DFT results

According to DFT-r2SCAN, a Zn atom (bonded to 5 O; 3.97 Å from the defect) at an O vacancy holding two H (charge +2; as one H on metal and a hydroxyl; the missing O was bonded to 1 Ga and 3 Zn; nearest metals Ga at 1.7 Å, Zn at 2.0 Å, Zn at 2.1 Å, Zn at 2.4 Å and Ga at 3.3 Å) in amorphous In-Ga-Zn oxide (In:Ga:Zn = 1:3:6) (remark: such values missed their lab check; a learned potential made the glass; includes a lasting rearrangement of the glass) has a quadrupole coupling C_Q of ⁶⁷Zn of 28.5 MHz and a field-gradient asymmetry η of 0.37. At the ωB97X-D3(BJ) level, gaseous ZnH (name: zinc monohydride) shows a Zn-H distance of 1.609 Å. At the r2SCAN-D4/SMD//B3LYP-D4 level, Ge–Si bond cleavage in GeH2(SiH3)-SiH3 (a cluster model of SiGe) by HF in aqueous solution (3 further explicit waters, etchant at 1 mol/L, direct path with no adduct) (remark: this method missed its lab check; the change with temperature is unreliable; ωB97M-V's barriers for Ge and SiGe are far above those from measured etch rates) shows a log10 of the Eyring rate per bond in s⁻¹ (80 °C, 1 mol/L of etchant) of -13.3. At the PBEsol ΔSCF on r2SCAN+rVV10 geometries level, a surface O atom (bonded to H and Al, and to Ti of the adsorbate; 0.7 Å below the adsorbate-free surface's top heavy atom) beside intact adsorbed TiI4 on amorphous Al2O3 surface with OH at an areal density of 7.2 nm⁻² (coverage 0.90 per nm²) (remark: its lab check passed, but had no case like this; one small patch, and a learned potential made the glass; the surface is metastable, as it has a lower form; partly dissociated, with a bond stretched by over 18%; a bond of the surface opens) shows a core-level O 1s binding energy (from the vacuum level of the adsorbate-free surface, calibrated to one measured line) of 536.64 eV and a core-level O 1s binding-energy shift (relative to the substrate's own line) of 0.60 eV. According to B2GP-PLYP-D3(BJ)//ωB97X-D3(BJ), the gas-phase ion-pair formation e⁻ + MgMe(OH) → Mg(OH)⁺ + CH3⁻ + e⁻ (remark: not checked against measurements) has a thermochemical threshold energy at 0 K of 10.16 eV. According to r2SCAN with semicore states, an O atom (bonded to 3 Ga at 1.85 to 2.02 Å) in amorphous phase of InGaZnO4 (270 K/ps quench) (defect-free, quenched sample 4) (remark: such values missed their lab check; a learned potential made the glass) has a quadrupole coupling C_Q of ¹⁷O of 4.52 MHz. At the rev-vdW-DF2 level, RuCpEt(CO)2 adsorbed on Mo(110), with half a layer of O in threefold hollows (2×1) (coverage 0.89 per nm², intact) (remark: not checked against measurements) shows an adsorption energy (negative if bound) of -1.18 eV. According to r2SCAN+rVV10, one He atom in amorphous phase of Al3O3N (at one cell's lowest site, centred 2.18 Å from the nearest atom of the undisturbed glass, closest contact He to Al 2.20 Å, at rest) (remark: a learned potential made the glass) has a harmonic wavenumber of the guest with the glass held still (highest mode) of 440 cm-1, a harmonic wavenumber of the guest with the glass held still (2nd highest mode) of 360 cm-1 and a harmonic wavenumber of the guest with the glass held still (3rd highest mode) of 200 cm-1. At the RPBE ΔSCF on r2SCAN+rVV10 geometries level, an O atom (bonded to C, and to Ru of the surface) of intact adsorbed COS on (2×2)-O_hcp/Ru(0001) at θ_O = 0.25 (coverage 0.99 per nm²) (remark: not checked against measurements; partly dissociated, with a bond stretched by over 18%; at best metastable, as a reacted form is lower) shows a core-level O 1s binding-energy shift (relative to O bonded to C in gaseous COS, after adding the adsorbate-free surface's work function) of -4.70 eV. At the PBEsol ΔSCF on r2SCAN+rVV10 geometries level, a C atom (in CO; bonded to O, and to Ir of the surface) of reacted COS (split into CO (on Ir) and S (on Ir)) on bare Ir(111) (coverage 0.98 per nm²) (remark: its lab check passed, but had no case like this; other products may be lower) shows a core-level C 1s binding energy (from the Fermi level, calibrated to one measured line) of 286.15 eV. At the DD-PBE0 level, O interstitial in amorphous In-Zn-O (In:Zn = 5:1) (at a site where it rests at charge 0 as a peroxide ion, with O bonded to Zn at 2.05 Å, In at 2.30 Å, In at 2.37 Å, and O bonded to In at 2.12 Å, In at 2.23 Å, In at 2.39 Å) (remark: a learned potential made the glass; not checked against measurements, and a related check on crystals missed; one site in one model) shows a transition level below conduction band (0/-2) of 0.81 eV and a transition level above valence band (0/-2) of 1.73 eV. According to PBEsol + Landauer transport, the symmetric tilt grain boundary (332)[1-10] of C11b-type WSi2 (remark: the same calculation in r2SCAN missed its lab check on pure metals' clean boundaries; sensitive to the cell, as the crystal has few channels) has a specific resistance of 28.6 fΩ m², a mean electron reflection probability of 80.4 % and a Landauer conductance per area of 0.02813 ×10¹⁵ S/m². According to B2GP-PLYP-D3(BJ)//ωB97X-D3(BJ), the gas-phase dissociative electron attachment e⁻ + AlH2(iPr) → AlH(iPr)⁻ + H (remark: not checked against measurements) has a thermochemical threshold energy at 0 K of 2.55 eV. According to CCSD(T)//ωB97X-D3(BJ), O⁻ production by DEA to gas-phase GeOF2 with GeF2 as the neutral fragment (remark: not checked against measurements) has a thermochemical threshold energy at 0 K of 1.64 eV. At the rev-vdW-DF2//r2SCAN+rVV10 level, the reaction O-H* + Ir(acac)3 → O-Ir(acac)2* + Hacac (Ir(acac)3 = tris(acetylacetonato)iridium) at a full inhibitor layer of (dimethylamino)trimethylsilane (bound by SiMe3(NMe2) + H* → SiC3H9* + C2H7N; 2.8 per nm²), less one molecule per cell, on a-SiO2 slab with 4.1 surface OH per nm² (1.45 nm² cell) (remark: not checked against measurements; from a constrained structure, not a true saddle; one patch of a glass that a learned potential made; the slab has a lower form; the top may be a constrained point on the way into the layer) shows a transition-state energy (relative to the separated reactants) of 1.46 eV. According to r2SCAN+rVV10, the band of the rock of CH3 bonded to Si (the highest in wavenumber of 3 such; 3 modes per cell) at the reacting site after the step O-H* + SiMe3(NMe2) → O-SiMe3* + HNMe2 on hydroxylated m-HfO2(-111) with 2.3 terminal and 2.3 bridging OH groups per nm² (1.3 nm² cell) (remark: such values missed their lab check in r2SCAN+rVV10; the product may have lower forms) has a harmonic wavenumber (intensity-weighted mean) of 846 cm-1 and a harmonic wavenumber with D in place of H of 735 cm-1. According to r2SCAN+rVV10, the reaction Ru(EtCp)2 → C14H17Ru* + H* (by C-H scission; Ru(EtCp)2 = bis(ethylcyclopentadienyl)ruthenium) at a full inhibitor layer of pyridine (bound by pyridine → C5H4N* + ½ H2; 4.7 per nm²) on bare copper(111) (1.48 nm² cell) (remark: not checked against measurements; the inhibitors move aside, over an unknown barrier) has a transition-state energy (relative to the separated reactants) of 1.96 eV, an activation barrier (from the adsorbed state) of 2.59 eV, a shift of the transition-state energy by the inhibitor (inhibited less uninhibited surface, each at its best site) of 2.01 eV and a reaction energy (from the separated reactants to the adsorbed products) of 1.51 eV. At the DFT-r2SCAN level, a Si dangling bond (backed by one Ge, one O and one Si) near the interface of HfO2/SiO2 on Si0.5Ge0.5(001) strained to Si (0.7 Å into the Si0.5Ge0.5 from interface 1, the upper (001) face of Si0.5Ge0.5 against SiO2, total charge 0, reaction: Si• + H2O → Si-OH + H) (remark: one path at one site in one model; the released atom ends up bonded, not free; not checked against measurements) shows a forward barrier of 1.94 eV. At the PBEsol on HSE06 geometries level, a Zr interstitial in diamond cubic Si in Fd-3m, No. 227 (charge 0, spin 1, about C3v symmetry, nucleus: Si with 4 Si at 2.33 to 2.35 Å, 4.54 Å from the atom with the most spin, mean of 6 alike) (remark: the ground state is unsure; not fully relaxed) shows a net spin on the atom (in its Voronoi cell) of 0.010 electrons. At the HSE06+rVV10 on r2SCAN+rVV10 geometries level, one Fe atom on free-standing graphene with a single C vacancy (remark: not checked against measurements; an electronic state is unsure; leaving the opening costs more) shows a barrier to pass through the sheet from where it lands of 2.82 eV. According to DFT-r2SCAN, an O atom (bonded to 3 In; to 4 In without the defect; 1.83 Å from the defect) at an O vacancy holding one H (charge -1; as H on metal; the missing O was bonded to 4 In; nearest metals In at 2.2 Å, In at 2.2 Å, In at 2.2 Å, In at 2.3 Å and In at 3.6 Å) in amorphous multicomponent oxide with In, Ga and Zn cations in a mole ratio of 10:1:1 (remark: not checked against measurements; a learned potential made the glass; it may ionize in a larger cell; metals trap two of the electrons, and in HSE06 such forms are almost never as stable as charge +1; without the cell's charged background, about 0.2 eV higher per unit of positive charge; with the core hole its sign may differ) has an initial-state O 1s binding-energy shift (relative to its element's mean in the defect-free film) of -0.26 eV and an initial-state O 1s binding-energy shift (relative to the same atom without the defect) of -0.53 eV. According to DFT-HSE06, H_i near the SiO2/4H-SiC(1-100) interface (2.3 Å into the amorphous SiO2 from interface 1, bonded to 1 O at charge +1, bonded to 1 O at charge -1) (remark: one site in one model; the H stays a proton, with its electrons on the stack's own atoms) has a net spin moment (charge state 0) of 1 μB, a length of the H atom's shortest bond, to O (charge state 0) of 0.964 Å, an intrinsic atomic orbital (IAO) charge of the H atom (charge state 0) of 0.40 e and a largest Hirshfeld spin of one atom, on C (charge state 0) of 0.57 μB. According to a collision-limit estimate on ωB97M-V//PBE0-D3(BJ), the gas-phase reaction MgCp(OH) → MgCp + OH (remark: not checked against measurements) has a log10 of an upper bound on the high-pressure rate constant in s⁻¹ (200 °C) of -34.3, a log10 of an upper bound on the high-pressure rate constant in s⁻¹ (300 °C) of -25.5 and a log10 of an upper bound on the high-pressure rate constant in s⁻¹ (400 °C) of -19.3. At the ωB97M-V/SMD//B3LYP-D4 level, In(OH)2(H2O)–OIn(OH)2(H2O) + H3O⁺(aq) (In–O acid hydrolysis, In2O3 cluster model) (3 further explicit waters, etchant at 1 mol/L, hydrolysis) (remark: this method missed its lab check; includes the metal's uptake of water; the metal may hold too few waters; forms with a further bridge, which can be much lower, were left out) shows an electronic energy of the reactant complex relative to the separated reactants of -162.4 kJ/mol, an electronic energy of the transition state relative to the separated reactants (In-O breaks) of -110.7 kJ/mol and an electronic energy of the product complex relative to the separated reactants of -126.3 kJ/mol. According to DFT (LDA), P42/nmc-phase Hf0.5Zr0.5O2 whose cation sites are 3.12% Cd and whose O sites are 1.56% vacant, the vacancies compensating the dopant (stress-free, one quasi-random Zr16Hf15CdO63 cell) (remark: the same calculation in r2SCAN+rVV10 missed its lab check) has an energy relative to the polar Pca21 phase of 24.9 meV per formula unit. At the r2SCAN+rVV10 level, polar o-Hf0.5Zr0.5O2 with 6.25% of the cations replaced by Lu and 1.56% of the O sites left vacant as compensation (stress-free, one quasi-random Hf15Zr15Lu2O63 cell) shows a mean static permittivity (at fixed strain) of 22.6, a static permittivity along the long axis a (at fixed strain) of 19.7, a static permittivity along b (at fixed strain) of 23.9 and a static permittivity along the polar axis c (at fixed strain) of 24.1. According to RPBE//rev-vdW-DF2, CpH adsorbed on Si-terminated PtSi(011) (axes b < a < c) (remark: the same calculation in rev-vdW-DF2 missed its lab check on binding energies) has a harmonic free energy of adsorption at 10 Pa (200 °C) of 0.25 eV, a harmonic free energy of adsorption at 10 Pa (300 °C) of 0.53 eV and a harmonic free energy of adsorption at 10 Pa (400 °C) of 0.81 eV. At the HSE06-D3(BJ)//r2SCAN+rVV10 level, the reaction N-H* + Hf(NMe2)4 → N-Hf(NMe2)3* + HNMe2 (Hf(NMe2)4 = tetrakis(dimethylamido)hafnium) at a full inhibitor layer of 1,2,4-triazole (bound by triazole + NH2* → C2H2N3* + NH3; 3.4 per nm²), less one molecule per cell, on a-Si3N4 with 4.3 NH2/nm² and 4.3 NH/nm² (1.16 nm² cell) (remark: not checked against measurements; its edge-sharing tetrahedra may be unusually reactive; one patch of a glass that a learned potential made; the slab has a lower form) shows a transition-state energy (relative to the separated reactants) of -0.09 eV, an activation barrier (from the adsorbed state) of 1.08 eV, a shift of the transition-state energy by the inhibitor (inhibited less uninhibited surface, each at its best site) of 0.84 eV, a reaction energy (from the separated reactants to the adsorbed products) of -0.28 eV and a reaction energy (from the separated reactants to the separated products) of -0.49 eV. According to r2SCAN+rVV10, a Si dangling bond (backed by two Ge and one Si) near the interface of HfO2/SiO2 on Si0.75Ge0.25(001) strained to Si (0.6 Å into the Si0.75Ge0.25 from interface 4, the lower (001) face of Si0.75Ge0.25 against SiO2, total charge 0, reaction: Si• + H2O → Si-OH + H) (remark: one path at one site in one model; the released atom ends up bonded, not free; may include a change elsewhere in the stack; not checked against measurements) has an energy of the initial state relative to the neutral dangling bond alone and H2O in the gas of -0.26 eV, an energy of the transition state relative to the neutral dangling bond alone and H2O in the gas of 0.86 eV and an energy of the final state relative to the neutral dangling bond alone and H2O in the gas of -0.35 eV. At the r2SCAN ΔSCF level, a Zn atom (neighbours O at 1.96, 1.97, 1.97 and 1.98 Å; nearest metal In at 2.94 Å; 2.2 Å from the defect) at an O vacancy (charge +2; the missing O was bonded to 2 In and 1 Zn; nearest metals In at 2.1 Å, Zn at 2.2 Å, In at 2.3 Å, Zn at 2.9 Å and In at 2.9 Å) in amorphous indium-zinc oxide (1:1 In:Zn) (remark: not checked against measurements; a learned potential made the glass; without the cell's charged background, about 0.2 eV higher per unit of positive charge) shows a core-level Zn 2p binding-energy shift (relative to its element's mean in the defect-free film) of 0.21 eV. According to DFT (LDA), monoclinic (P21/c) HfO2 with La on 12.5% of the cation sites and Mo on 6.25% of the cation sites (stress-free, one quasi-random Hf26La4Mo2O64 cell) (remark: not checked against measurements; the monoclinic phase is strongly distorted) has a calculated band gap (counting any defect levels) of 1.89 eV. At the HSE06-D3//r2SCAN+rVV10 level, pyridine adsorbed on hydroxylated monoclinic ZrO2(-111), with 4.5 bridging OH per nm² (coverage 0.75 per nm², intact) (remark: not checked against measurements) shows an adsorption energy (negative if bound) of -1.27 eV.